Computed values

According to GGA-PBEsol, InAlCu₄S₆ (Cm) (uniaxially strained by +1% along [001]) has a cell volume per atom of 18.6 Å^3/atom.
According to MACE-MPA-0 (machine-learned potential), Fe₂RhRuP₄ (Pm) has a ΔEf of -0.58 eV per atom.
According to HSE06 hybrid DFT, Hf2V3Rh (R-3m) has a lowest optical phonon frequency at Γ (imaginary shown as negative) of 128.4 cm⁻¹.
According to r2SCAN meta-GGA, Sn₂In₅ (C2/m) (uniaxially strained by +1.5% along [100]) has a computed electronic band gap of 0.00 eV.
According to GGA-PBEsol, Pb₄MgS₃Se₂ (I4/mmm) has a G_Hill of 24.82 GPa, a Hill-averaged Young's modulus of 64.24 GPa, an elastic stiffness c11 of 92.03 GPa, an elastic stiffness c12 of 52.35 GPa and an elastic stiffness c13 of 14.16 GPa.
According to PET-OMat-S (machine-learned potential), YAlSi2 (P-3m1) has a cell volume per atom of 19.7 Å^3/atom.
According to r2SCAN meta-GGA, Ni₆CoFe (Cmcm) (+0.5% (010) biaxial strain) has a cell volume per atom of 10.8 Å^3/atom.
At the HSE06 hybrid DFT level, lead carbonate (PbCO₃) (R32) (lattice fixed to that of BaCO₃) shows a mean nearest-neighbour distance of 1.574 angstrom and a mean distance between the lead site and the 6 closest atoms of 2.692 angstrom.